| Crystal | Space group | System | Functional | Remark | Result |
|---|---|---|---|---|---|
| monoclinic ZrO2 | P21/c | C on O's site next to Sc on Zr's site, charge +1, spin 1, on the O site with 3 Zr at a mean 2.09 Å, about C1 symmetry, nucleus: Sc with 6 O at 2.03 to 2.22 Å and 1 C at 2.37 Å, part of the defect, 2.37 Å from the atom with the most spin | HSE06 hybrid DFT | - | spin density integrated over the atom's Voronoi cell 0.077 electrons; PAW-sphere p spin population of the atom 0.009 electrons; d-projected spin magnetization within the atom's PAW sphere 0.062 electrons |
| bare GaN(10-10) surface | - | ordered monolayer of the thiol C12H10S (R-SH → RS* + H*, R = biphenyl-4-yl, H* on a surface anion), 4.06 molecules per square nanometre, with 2 in the computational cell | optB88-vdW on rev-vdW-DF2 geometries | not checked against measurements | energy change per molecule on reaction of the gas with the uncoated surface (negative if energy is released) -3.69 eV |
| gas-phase ligand exchange Sb(N(CH3)2)3 + Zn(C2H5)2 → Sb(N(CH3)2)2(C2H5) + Zn(N(CH3)2)(C2H5) | - | - | PW6B95-D3(BJ)//ωB97X-D3(BJ) | not checked against measurements | H(products) − H(reactants) at 298 K -6.0 kJ/mol |
| reaction Al(CH3)3* → Al(CH3)2* + CH3* on Al/Ni-terminated NiAl(110) precovered with 3.0 (EtCp) per nm² | - | periodic surface cell of 1.64 square nanometres | rev-vdW-DF2 | this method missed its lab check on clean surfaces' barriers; the saddle has no imaginary mode on a rigid slab; the layer rearranges into a higher form than its reference, and a lower one may exist; it binds differently on the clean surface; the clean surface's cell may differ in width | transition-state destabilisation relative to the clean surface, both energies referenced to the gas (positive = less stable) 0.88 eV |
| α-cristobalite SiO2(101) with 4.9 single silanols per nm² | - | etch step (*O)2(*S)SiF + HF(g) + NH3(g) → (*O)2SiF2 + *SH + NH3(g) (HF breaking the Si-S back bond, with NH3 as the proton's relay; S in place of one of the site's O neighbours), 1.63 nm² cell | r2SCAN+rVV10 | this method missed its lab check on barriers; a proton is already shared or passed in the adsorbed state | activation energy Ea with respect to the adsorbed reactant state 1.12 eV; overall activation barrier including desorption (largest uphill energy difference from any state to a later one) 1.61 eV |
| theta-Al2O3 | - | Mg_Al-Ga_Al, charge +1, spin 1, on the Al site with 4 O at a mean 1.77 Å and the Al site with 6 O at a mean 1.93 Å, about C1 symmetry, nucleus: O with 3 Al at 1.77 to 1.87 Å, 5.03 Å from the atom with the most spin | r2SCAN on HSE06 geometries | in a test radical the isotropic part was over 25% off the all-electron value | isotropic hyperfine parameter a for ¹⁷O -6.76 MHz; ¹⁷O anisotropic HFCC A_aniso (A∥ = A_iso + 2A_aniso) -6.50 MHz |
| gaseous Me2C=CH2 | - | name: isobutene | G0W0@ωB97X-D3(BJ)//ωB97X-D3(BJ) | - | binding energy of the occupied level numbered 1 from the HOMO, degenerate sets counted once 9.5 eV; binding energy of the occupied level numbered 2 from the HOMO, degenerate sets counted once 12.2 eV; binding energy of the occupied level numbered 3 from the HOMO, degenerate sets counted once 13.1 eV; binding energy of the occupied level numbered 4 from the HOMO, degenerate sets counted once 13.5 eV; binding energy of the occupied level numbered 5 from the HOMO, degenerate sets counted once 13.9 eV; binding energy of the occupied level numbered 6 from the HOMO, degenerate sets counted once 15.2 eV |
| reaction SiH3Cl* → SiH2Cl* + H* on Si-terminated PtSi(011) (axes b < a < c) precovered with 17.7 Pt per nm² | - | periodic surface cell of 1.58 square nanometres | harmonic transition-state theory on rev-vdW-DF2 | this method missed its lab check on clean surfaces' barriers; an adsorbed state may be short-lived; the path may rise further; only an estimate, as no saddle converged; further bonds break past the saddle | log10 of the reverse reaction rate per site in s⁻¹ at unit coverages and 300 °C 2.1 |
| HfSiO4 glass | - | reaction Si-O + CH3OH → Si-OCH3 + H-O of one molecule with one Si-O bond, single typical site, bond length 1.66 Å, target Si coordination: 4 O, leaving O coordination: 1 Si and 2 Hf, angles to the bond at O: 100°, 101° | r2SCAN on r2SCAN+rVV10 geometries | barely checked against measurements; a learned potential made the glass; other bonds change too; probably about 0.2 eV too low, to judge by coupled cluster on molecules; the search is unsure in glasses with a metal; the highest of 2 saddles; includes the molecule's move from another atom, where it may react more easily; a higher saddle may lie on the way | activation energy relative to the molecule's lowest-energy state next to the bond 2.10 eV |
| amorphous Ga-Zn oxide (Ga:Zn = 2:1) | - | Zn atom (bonded to 4 O; 3.30 Å from the defect) at an O vacancy (charge +2; the missing O was bonded to 3 Ga; nearest metals Ga at 2.5 Å, Ga at 3.3 Å, Zn at 3.3 Å, Zn at 3.4 Å and Ga at 3.5 Å) | LAK on r2SCAN geometries | such values missed their lab check; a learned potential made the glass; includes a lasting rearrangement of the glass | ⁶⁷Zn quadrupole coupling C_Q (eQV_zz/h) -17.0 MHz |
| Si0.5Ge0.5(100) with Si–OH and Ge–H on every dimer, alternating sides along the dimer row | - | surface Si atom (bonded to 2 Si and Ge, and to O of the adsorbate; 2.8 Å below the adsorbate-free surface's top heavy atom) beside adsorbed atomic O, coverage = 0.82/nm2 | HSE06 ΔSCF on r2SCAN+rVV10 geometries | one random arrangement of the alloy; a bond of the surface opens | Si 2p3/2 core ionization energy (relative to the vacuum level of the surface with no adsorbate, calibrated using one experimental peak) 104.58 eV; silicon 2p3/2 core-electron binding energy shift (ΔCEBE) from the same level in the substrate 0.84 eV |
| TiSi2 | Fddd, No. 70 | beryllium diffusion via vacancies, substitutional on the Si site, paired with V_Si, lattice parameters a < b < c | optB86b-vdW on r2SCAN geometries | the same calculation in r2SCAN missed its lab check | extrinsic diffusion activation energy (fixed vacancy concentration) 0.64 eV |
| HfO2 | Pca21, No. 29 | Y_Hf-F_O, charge +1, spin 1/2, on the O site with 3 Hf at a mean 2.10 Å, about C1 symmetry, nucleus: Hf with 7 O at 2.09 to 2.23 Å, 2.12 Å from the atom with the most spin | HSE06 hybrid DFT | the electron may be partly the host's own | spin density integrated over the atom's Voronoi cell -0.010 electrons; s-orbital spin population in the atom's PAW sphere -0.001 electrons; PAW-sphere p spin population of the atom -0.001 electrons; d-projected spin magnetization within the atom's PAW sphere -0.010 electrons |
| germanium (100) surface (2×1) whose dimers each carry one hydrogen atom and one OH group, with all the groups on the same side of the row | - | Cl atom (bonded to Ge of the surface; accepting an H bond from O) of reacted ZrCl4 (split into Cl3HOZr (with OH from the slab, on O) and Cl (on Ge)), coverage = 0.78/nm2 | PBEsol ΔSCF on r2SCAN+rVV10 geometries | not checked against measurements; other products may be lower | Cl 2p3/2 binding energy minus that of Cl bonded to Zr in gaseous ZrCl4 -2.61 eV |
| amorphous mixed oxide of indium, gallium and zinc in the atomic proportions 5:1:3 | - | O atom (bonded to 2 In and 2 Zn; 3.97 Å from the defect) at interstitial H (charge +1; as a hydroxyl; nearest metals Zn at 2.6 Å, In at 2.6 Å, In at 2.7 Å, In at 2.7 Å and In at 2.8 Å) | r2SCAN meta-GGA | not checked against measurements; a learned potential made the glass; without the cell's charged background, about 0.2 eV higher per unit of positive charge; with the core hole its sign may differ | initial-state O 1s core-level shift (CLS) from the mean O binding energy in the defect-free film -0.39 eV; initial-state O 1s core-level shift (CLS) from the same atom's binding energy in the pristine structure -0.22 eV |
| 3C-SiC | - | V_C, spin magnetic moments of 0 and 1 μB in charge states +2 and +1, respectively | r2SCAN + one-dimensional multiphonon theory with HSE06 coupling | such values missed their lab check badly, and real capture can be far faster | direct multiphonon hole capture cross-section at 300 K, charge state +1 6.8e-20 cm² |
| Si dangling bond with two Si and one O back bonds near the Si(001)/Al2O3 interface | - | 0.6 Å into the Si from interface 2, the lower (001) face of Si against Al2O3, total charge 0, reaction: Si• + NH3 → Si-NH2 + H | RPBE + transition-state theory with a kT/h prefactor | one path at one site in one model; the bonds that change differ from those named; the released atom ends up bonded, not free; not checked against measurements | log10 of the ZPE-corrected reverse rate constant in s⁻¹ at 125 °C 2.7; log10 of the ZPE-corrected reverse rate constant in s⁻¹ at 400 °C 7.1 |
| pristine (111) facet of Ir | - | ordered monolayer of the carboxylic acid C7H5F9O2 (R-COOH → RCOO* + ½ H2, R = 1H,1H,2H,2H-perfluorohexyl), 2.24 molecules per square nanometre, with 1 in the computational cell | r2SCAN+rVV10 on rev-vdW-DF2 geometries | this kind of calculation missed its lab check; such changes were mostly too negative | ΔΦ -1.08 eV |
| MgSiO3 glass | - | one Ar atom, lowest-energy site in one cell, centered 2.3 Å from the nearest atom of the pristine glass, shortest contact Ar–O 2.86 Å | rev-vdW-DF2 on r2SCAN+rVV10 geometries | not checked against measurements; a learned potential made the glass; bonds of the glass change | energy of solution from the gas phase (negative if energetically favourable) 0.31 eV |
| amorphous In-Ga-Zn oxide (In:Ga:Zn = 2:1:2) | - | O atom (bonded to 1 In, 1 Ga and 2 Zn; 3.53 Å from the defect) at interstitial H (charge +1; as a hydroxyl; nearest metals Zn at 2.4 Å, Zn at 2.4 Å, In at 2.5 Å, In at 2.6 Å and Ga at 2.7 Å) | r2SCAN meta-GGA | such values missed their lab check; a learned potential made the glass | ¹⁷O quadrupolar coupling constant C_Q -1.28 MHz; asymmetry parameter η of the electric field gradient tensor 0.41 |
| (100) surface of aluminum, initially bare, with 0.8 oxygen atoms added per square nanometer | - | recoil ejection of O from the surface, single trajectory, topmost O bonded to 3 Al atoms of the slab and given 9.129 eV of kinetic energy along the outward normal, 1.27 nm² supercell, T = 0 K | r2SCAN molecular dynamics | - | height gained by the oxygen atom after 61.21 fs 3.52 Å |
| amorphous In-Ga oxide (In:Ga = 1:5) | - | O atom (bonded to 1 In and 2 Ga; 2.74 Å from the defect) at interstitial H (charge +1; as a hydroxyl; nearest metals Ga at 2.4 Å, Ga at 2.5 Å, Ga at 2.6 Å, Ga at 2.8 Å and Ga at 3.1 Å) | HSE06 on r2SCAN geometries | such values missed their lab check; a learned potential made the glass; includes a lasting rearrangement of the glass | ¹⁷O quadrupolar coupling constant C_Q 6.46 MHz |
| bare wz-ZnO(10-10) | - | etch step (*Br)2(*O)2(*OH)Zn → the surface without it + ZnBr2(g) (ZnBr2 leaving; once the site has reacted with 2 HBr), in-plane supercell area: 1.34 nm2 | r2SCAN+rVV10 | not checked against measurements; it's only for a move to another site | reaction energy with the adsorbed products as the final state 0.20 eV |
| rutile GeO2 | - | Hg_Ge, charge -1, spin 1/2, about D2h symmetry | HSE06 hybrid DFT | - | total spin population on the Ge atoms -0.01 electrons; total spin population on the Hg atoms 0.31 electrons; total spin population on the O atoms 0.70 electrons |